DFT results

Ag3TaTe3Se (R3m) (donors: 5, acceptors: 5, bias: 0.3) was studied in Kwant, on bands from HSE06 with spin-orbit coupling (remark: or less, for an indirect gap, without phonons), where its tunnel current density J_tun at a reverse voltage of 0.3 V equals -6 log₁₀ of A/cm² and its J_peak (forward tunnelling) equals -6 log₁₀ of A/cm².